DFT results

Compound & Space group & System & Theory & {511} Wulff area fraction [%] \\
\hline
Hf$_{5}$O$_{9}$S & P2$_{1}$/c, monoclinic & face: (5 1 1) & r²SCAN & 24 \\